DFT results

crystal; system; functional; remark; C_Q (e²qQ/h) of ⁷¹Ga [MHz]; electric-field-gradient (EFG) asymmetry η
amorphous InGaZnO₄; "Ga atom (bonded to 4 O; to 5 O without the defect; 2.88 Å from the defect) at an O vacancy (charge +2; the missing O was bonded to 1 In, 2 Ga and 1 Zn; nearest metals In at 2.3 Å, Zn at 2.3 Å, Ga at 2.4 Å, Ga at 2.7 Å and Ga at 2.9 Å)"; r²SCAN; "such values missed their lab check; a learned potential made the glass; includes a lasting rearrangement of the glass"; 29.1; 0.40